Q: What does r2SCAN+U give for YMnFeO5 (space group Pbam)?
A: The site moments (Mn) is -2.53 μB and the site moments (Fe) is 3.83 μB.